DFT results

| Formula | Space group | Case | Theory | Result |
|---|---|---|---|---|
| Sr3O(CO4) | #140 | conduction-band electrons | r²SCAN+SOC | thermopower S with 1e+18 carriers/cm³ at 900 K -805 μV/K; thermopower S with 1e+19 carriers/cm³ at 900 K -607 μV/K; thermopower S with 1e+20 carriers/cm³ at 900 K -408 μV/K; thermopower S with 1e+21 carriers/cm³ at 900 K -205 μV/K |
| V2O5 | #9 | - | r2SCAN | frequency of the strongest IR mode 729 cm⁻¹; IR intensity of the most intense mode 2328 km/mol; total infrared intensity 15052 km/mol; highest polar LO phonon frequency 1082 cm⁻¹ |
| La3Te2S | P-3m1 | - | PBEsol+SOC | electrical resistivity at 300 K 35 uOhm cm |
| Li2CeMgSe4 | P2/m | - | r2SCAN | per-axis rms displacement of Li atoms from equilibrium at 0 K 0.118 Å; per-axis rms displacement of Ce atoms from equilibrium at 0 K 0.037 Å; per-axis rms displacement of Mg atoms from equilibrium at 0 K 0.066 Å; per-axis rms displacement of Se atoms from equilibrium at 0 K 0.045 Å |